* Zr6CuBi2 (P-62m): DFT (r2SCAN) mean Bader basin volume (Zr) 19.1 Å³, mean Bader basin volume (Cu) 22.0 Å³, mean Bader basin volume (Bi) 32.6 Å³